| Formula | Symmetry | System | Functional | Remark | Result |
|---|---|---|---|---|---|
| Al3Ir | P63/mmc, #194 | freestanding 1.94-nm-thick (10-10)-oriented thin film, 16 atomic layers, symmetric Al termination | RPBE on rescaled r2SCAN geometries | partly reconstructed from the ideal cut | Fermi-level DOS per atom 0.199 states/(eV atom) |
| amorphous In-Ga-Zn oxide (In:Ga:Zn = 1:3:2) | - | Zn atom (neighbours O at 1.95, 1.99 and 2.19 Å; H at 1.57 Å; nearest metal Ga at 2.84 Å; 1.57 Å from the defect) at an O vacancy holding one H (charge -1; as H on metal; the missing O was bonded to 2 Ga and 1 Zn; nearest metals Ga at 1.5 Å, Ga at 1.6 Å, Zn at 2.0 Å, Ga at 3.5 Å and Zn at 3.5 Å) | LAK ΔSCF on r2SCAN geometries | not checked against measurements; a learned potential made the glass; metals trap two of the electrons, and in HSE06 such forms are almost never as stable as charge +1; without the cell's charged background, about 0.2 eV higher per unit of positive charge | Zn 2p XPS binding energy shift vs. the mean over Zn atoms in the defect-free film -0.07 eV |
| Si_Co substitutional defect at the coincidence-site interface of B20-type CoSi(001) and N-terminated TiN(111) | - | 1.15 nm² per antisite atom, 6:15 surface unit cells, rotation angle 0°, misfit strains of 1.5% and -2.4% taken up by TiN | PBEsol | not checked against measurements; an idealized interface, with no sites tried inside the TiN; the interface was relaxed in a higher electronic state | E_seg at the most stable segregation site, relative to a substitutional site in bulk CoSi (negative if bound) -2.63 eV |
| the Si vacancy on Si-terminated C40 NbSi2(10-11) | - | top atoms shifted to the lowest form found in the cut's own cell | r2SCAN + transition-state theory with r2SCAN vibrations | this method missed its lab check on pure metals' adatoms; its lowest form is 2 × Si vacancy plus Si adatom; a lower path may exist; this form of the face wouldn't be stable in equilibrium | log10 D_defect (cm²/s) at 300 °C, ∥ [010] -11.3; log10 [δ_sD_s (cm³/s)] along [010], 100 °C, stoichiometric compound -28.7; log10 [δ_sD_s (cm³/s)] along [010], 300 °C, stoichiometric compound -22.1; log10 [δ_sD_s (cm³/s)] along [010], 400 °C, stoichiometric compound -20.3 |
| a-InGaZnO (In:Ga:Zn = 1:1:2) | - | O atom (neighbours Zn at 1.90 Å (which has 4 O), Zn at 2.02 Å (4 O), In at 2.11 Å (6 O), In at 2.20 Å (6 O)), sample 7, generated by quenching, no defect introduced | HSE06 ΔSCF on r2SCAN geometries | not checked against measurements; a learned potential made the glass | O 1s XPS binding energy shift vs. the mean over O atoms in the defect-free film -0.13 eV |
| the reaction Ir(Me-amd)(CO)* → Ir(Me-amd)* + CO* on Si-terminated IrSi(011) (axes b < a < c) precovered with 15.3 Si per nm² | - | 1.57 nm² cell, Me-amd: N,N'-dimethylacetamidinate | optB88-vdW//rev-vdW-DF2 | the same calculation in rev-vdW-DF2 missed its lab check on clean surfaces' barriers; the surface itself rearranges; the layer rearranges into a higher form than its reference, and a lower one may exist; the layer is metastable | Ea,rev (from separately adsorbed products) 0.84 eV |
| BAs:Si (F-43m, [Si] = 2.3×10²¹ cm⁻³, 6.25% of the B sublattice) | - | non-SOC calculation, ordered array of neutral impurities, host at its undoped r2SCAN lattice constants | r2SCAN | not checked against measurements | host-core-aligned shift of the valence band maximum (VBM) with doping -0.090 eV; unfolded spectral weight of the valence band maximum 99 %; Si contribution to the valence band maximum 2.5 %; change in CBM energy due to doping, with the host atom cores as reference -0.203 eV; band-unfolding weight of the CBM state 98 %; Si share of the CB edge 6.5 % |
| initially bare Rh(100), after adsorbing 3.5 H per nm² | - | 1.15 nm² cell | r2SCAN+rVV10 | from a provisional projection; its electronic state is in doubt | avg. ICOHP (Rh–Rh back bonds, intact), before modification, surface Rh binding 2 added H -1.33 eV; avg. ICOHP (Rh–Rh back bonds, intact), after modification, surface Rh bound to 2 added H -1.18 eV |
| gas-phase dissociative electron attachment e⁻ + Nb(O)HEt2 → Nb(O)Et2 + H⁻ | - | - | ωB97M-V//ωB97X-D3(BJ) | not checked against measurements | minimum energy thermochemically required for the reaction at 0 K 2.25 eV |
| reaction Hf(CH3)2Cp2* → Hf(CH3)Cp2* + CH3* on Hf/N-terminated HfN(100) | - | - | rev-vdW-DF2 | this method missed its lab check; an adsorbed state has a lower form, perhaps behind a barrier | reaction barrier measured from the adsorbed reactant 0.74 eV |
| anatase TiO2 with 2 La for Ti and 1 W for Ti in 16 formula units | - | lowest arrangement found, stress-free, space group P1, the ideal anatase cell's axes a ≤ b | LDA | the same calculation in PBEsol on the r2SCAN+rVV10 structure missed its lab check | high-frequency dielectric constant along a 6.31; ε^∞_bb 6.16; high-frequency dielectric constant along c 5.66 |
| amorphous Ga-Zn oxide (Ga:Zn = 1:1) | - | O atom (bonded to 2 Ga and 1 Zn; 2.68 Å from the defect) at interstitial H (charge -1; as H on metal; nearest metals Ga at 1.6 Å, Ga at 2.5 Å, Zn at 2.7 Å, Ga at 2.8 Å and Zn at 3.0 Å) | r2SCAN | such values missed their lab check; a learned potential made the glass; usually not the lowest form at this charge; includes a lasting rearrangement of the glass; the sign means little, as η is near 1 | C_Q (e²qQ/h) of ¹⁷O -5.52 MHz; quadrupolar asymmetry parameter ηQ 0.92 |
| polar Pca2_1 Hf0.5Zr0.5O2(001) slab between the (110) faces of two tungsten electrodes shorted together | - | 8 cation planes thick, ordered alloy, bcc W strained to fit the film, single domain, polarization counted from cubic fluorite, with Ge in place of all the outermost cations at its top interface, polarized away from the top interface | PBEsol on r2SCAN+rVV10 geometries | not checked against measurements; an interface reacted | change in electron barrier height at the top interface relative to the stoichiometric interface 1.09 eV |
| GaAs | - | Be_Ga–N_As pair, charge -1, atom: Be with 1 N at 1.77 Å and 3 As at 2.43 to 2.44 Å, part of the defect | r2SCAN ΔSCF | such values missed their lab check, which had only other elements; one k-point can split like atoms by about 0.3 eV; functionals differ on Be's initial-state shifts | initial-state term of ΔEB(Be 1s) (reference: Be on the Ga site, defect charge -1) 0.43 eV; core-hole screening contribution to the Be 1s binding-energy shift with respect to substitutional Be_Ga with charge -1 0.41 eV |
| Ge | - | As_Ge–V_Ge pair, at the measured lattice, charge 0, spin 1/2, about Cs symmetry, nucleus: Ge with 4 Ge at 2.45 to 2.46 Å, 4.18 Å from the atom with the most spin | HSE06 | probably depends on the cell's size; sensitive to the k-mesh; rough, as it's sensitive to the k-mesh; the isotropic part lacks core polarization | ⁷³Ge Fermi contact hyperfine interaction -6.46 MHz; b(⁷³Ge) (hyperfine tensor with A∥ = a + 2b) -2.07 MHz |
| gaseous MePO3H2 | - | name: methylphosphonic acid | G0W0@ωB97X-D3(BJ)//ωB97X-D3(BJ) | - | IE of occupied level 7, numbered from the top with degenerate levels merged 15.6 eV; IE of occupied level 8, numbered from the top with degenerate levels merged 16.0 eV; IE of occupied level 9, numbered from the top with degenerate levels merged 16.6 eV; IE of occupied level 10, numbered from the top with degenerate levels merged 18.8 eV |